Calculated properties

According to HSE06, a substitutional S impurity at the C site next to a substitutional vanadium impurity at the Si site in 4H-silicon carbide (4H polytype, charge +1, spin 1, on the quasi-cubic site of C and the quasi-cubic site of Si, about C3v symmetry, nucleus: C with 4 Si at 1.87 to 1.89 Å, 4.05 Å from the atom with the most spin, mean of 6 alike) has a ¹³C hyperfine tensor eigenvalue with the smallest absolute value of 2.33 MHz, a middle principal component of the carbon-13 HFC tensor (ordered by magnitude) of 2.47 MHz, a ¹³C hyperfine tensor eigenvalue with the largest absolute value of 3.86 MHz and a part of the ¹³C hyperfine constant a_iso due to core-electron spin polarization of -0.24 MHz.

According to HSE06, the As-C pair (As_{C}–C_{i}) in diamond (carbon) (charge 0, spin 1/2, about Cs symmetry, nucleus: C with 3 C at 1.33 to 1.40 Å, part of the defect and with the most spin) (remark: its atoms moved far from the named sites) has a ¹³C hyperfine tensor eigenvalue with the smallest absolute value of 0.98 MHz, a middle principal component of the carbon-13 HFC tensor (ordered by magnitude) of 1.91 MHz, a ¹³C hyperfine tensor eigenvalue with the largest absolute value of 238 MHz and a part of the ¹³C hyperfine constant a_iso due to core-electron spin polarization of -93.4 MHz.